Formula, Space group, System, experiment, Functional, Remark, Formation energy from the elements [eV/atom]
HfNbO4, P21, -, -, PBE, doubtful: it includes the strain energy of another functional's geometry, -2.9
Cl1 I1 Li2, P3m1, -, -, PET-MAD-S 1.6 (machine-learned potential), -, -1.8
N1 W2, P-31m, -, N1 W2 (Fm-3m): formation enthalpy -71.13 kJ/mol (298 K), PBEsol, -, -0.2
PtNi3SnSi, P3m1, -, -, vdW-DF2, doubtful: it includes the strain energy of another functional's geometry, 0.0
Cr1 N4 W3, P3m1, -, -, PBEsol, doubtful: it includes the strain energy of another functional's geometry, -0.3
Al5 B1 In2 N8, P3m1, -, -, PET-MAD-S 1.6 (machine-learned potential), -, -1.0
La1 O6 Rb1 Sr1 Te1, F-43m, -, -, LDA, -, -2.6
As1 Ga3 N1 P1, Imm2, -, -, PBEsol, -, -0.2
Pb3HfZrTiO9, P3m1, -, -, r2SCAN+rVV10, doubtful: it includes the strain energy of another functional's geometry, -2.8
Bi2 O6 Pt1 Sn1, R-3, -, -, PBE, doubtful: it includes the strain energy of another functional's geometry, -0.9
Ba1 Nb2 O6 Pb1, P4/mmm, -, -, PBE, -, -2.4
Ag1 Bi1 Cu1 Sn1, P3m1, -, -, PBEsol, -, 0.0
Hg4 S1 Se1 Te2, Amm2, -, -, PET-MAD-S 1.6+D3(BJ) (machine-learned potential), -, -0.2
Ge1 O4 Sn1, I-4, -, -, MACE-MPA-0+D3(BJ) (machine-learned potential), -, -1.7
Mg1 O10 Sr4 Ti3, I4/mmm, -, -, MACE-MPA-0 (machine-learned potential), -, -2.9
Ge1 Ni4 Si3, Pm, -, -, PET-OMat-S (machine-learned potential), -, -0.4
Co3 Fe1, C2/m, -, -, PBE, -, 0.0
Co4 Ge1 Si3, R3, -, -, PBE, doubtful: it includes the strain energy of another functional's geometry, -0.5
Ba3 Cr2 Ir1 O9, P63/mmc, -, -, PBE+U, -, -2.5
Cu2 Ni1, Fm-3m, -, -, PBEsol, -, 0.5
Co1 Li2 O4 Ti1, P2/m, -, -, r2SCAN, doubtful: it includes the strain energy of another functional's geometry, -2.4
Ge2 Se3 Sn1, I4/mmm, -, -, PBE, -, -0.3
O5 Ta2, C2/m, initial space group C2/m, "O5 Ta2 (phase not stated): formation enthalpy -2050 kJ/mol, or -3.04 eV/atom (293 K)", r2SCAN, doubtful: it includes the strain energy of another functional's geometry, -3.0
Ca2 Cr1 F1 O3, P4/nmm, -, -, PBE+U, -, -3.1